Calculated properties

- SnZrHfGeO$_{8}$ (Pm, No. 6): mBJ electron effective mass 0.50 m0
- AlGaInP$_{3}$ (P3m1, No. 156): PBE+D3(BJ) electron effective mass 0.13 m0
- NaLi7B4O10 (P1): LDA electron effective mass 0.69 m0
- Mg6TeSe5 (P31m): LDA electron effective mass 0.17 m0
- TiZrSrBaO$_{6}$ (F$\bar{4}$3m, No. 216): PBE electron effective mass 0.61 m0
- Ge$_{5}$STe$_{4}$ (Cm, No. 8): LDA electron effective mass 0.23 m0
- Nb$_{3}$TaO$_{10}$ (P1, No. 1): PBEsol electron effective mass 1.34 m0
- Mo$_{2}$S$_{3}$Se (Pm, No. 6), 2D slab, 1-layer: rVV10 electron effective mass 0.52 m0
- SnAu$_{4}$Sc$_{4}$Ge$_{3}$ (P$\bar{4}$3m, No. 215): r²SCAN electron effective mass 0.61 m0
- Zn$_{3}$CaF$_{8}$ (Pm$\bar{3}$m, No. 221): PBEsol electron effective mass 0.43 m0
- MoWS$_{4}$ (Cm, No. 8): PBE (remark: doubtful) electron effective mass 0.64 m0
- AlScYN$_{3}$ (C2/c, No. 15): PBEsol electron effective mass 0.30 m0
- Bi$_{2}$Te$_{3}$ (R$\bar{3}$m, No. 166), 2D slab, number of layers: 2: PBE+D3(BJ) electron effective mass 0.08 m0
- HgCdMgTe$_{3}$ (C222, No. 21): PBEsol electron effective mass 0.06 m0
- Mg$_{3}$Cs$_{3}$Br$_{7}$Cl$_{2}$ (C2/m, No. 12): PBEsol electron effective mass 0.36 m0
- Ga$_{3}$In$_{2}$As$_{5}$ (C2, No. 5): r²SCAN electron effective mass 0.03 m0
- Cd$_{5}$PbS$_{5}$Te (Cm, No. 8): PBE electron effective mass 0.35 m0
- SnO (Pmn21): LDA electron effective mass 0.33 m0
- Sn$_{4}$Se$_{5}$S$_{3}$ (Cm, No. 8): vdW-DF2 electron effective mass 0.45 m0
- Ag$_{4}$K$_{3}$CsO$_{4}$ (Imm2, No. 44): LDA electron effective mass 0.54 m0
- Ti$_{2}$HfSr$_{3}$O$_{9}$ (P$\bar{3}$m1, No. 164): PBE electron effective mass 0.65 m0
- MoWO$_{4}$ (Cm, No. 8), 2D slab, number of layers: 2: PBE+D3(BJ) electron effective mass 0.43 m0
- Y4NiPt3Sb4 (P-43m): r2SCAN+rVV10 electron effective mass 0.77 m0
- Ga$_{4}$Se$_{3}$S (Cm, No. 8): LDA electron effective mass 0.12 m0